[r2SCAN meta-GGA] Zn substituting for Si at the Σ11 (113)[1-10] symmetric tilt grain boundary in fluorite CoSi2, one solute atom per 0.94 nm² (remark: not checked against measurements): minimum segregation energy over all sites, relative to a substitutional site in bulk CoSi2 (negative if bound) = -1.03 eV